Computed values

Bi2GeTe4 [R-3m]
functional: r2SCAN
electron DOS mass: 1.17 m_0
hole DOS mass: 0.15 m_0
average hole effective mass (r2SCAN): 0.11 m_0
minimum interband spacing to the next-higher band over near-edge electron states: 0.00 eV
lightest principal electron mass: 0.13 m_0
largest principal value of the conduction-band effective mass tensor: 0.45 m_0

NaNd3GeS7 [P63]
functional: a calculation of effective masses (r2SCAN on HSE06's structure, without spin-orbit coupling)
electron DOS mass: 1.53 m_0
hole DOS mass: 2.56 m_0
mean hole effective mass mh*: 1.60 m_0
minimum interband spacing to the next-higher band over near-edge electron states: 0.31 eV
lightest principal electron mass: 0.59 m_0
largest principal value of the conduction-band effective mass tensor: 1.36 m_0

ScAl(BO3)2 [R-3]
functional: r2SCAN+rVV10
electron DOS mass: 7.78 m_0
hole DOS mass: 3.81 m_0
minimum interband spacing to the next-higher band over near-edge electron states: 0.12 eV
lightest principal electron mass: 2.74 m_0
largest principal value of the conduction-band effective mass tensor: 9.60 m_0
abs(Ec↑ − Ec↓): 0.00 eV

scandium dioxide (ScO2) [C2/m]
functional: r2SCAN+rVV10
electron DOS mass: 5.24 m_0
hole DOS mass: 6.16 m_0
minimum interband spacing to the next-higher band over near-edge electron states: 0.20 eV
lightest principal electron mass: 1.13 m_0
largest principal value of the conduction-band effective mass tensor: 12.38 m_0
abs(Ec↑ − Ec↓): 0.00 eV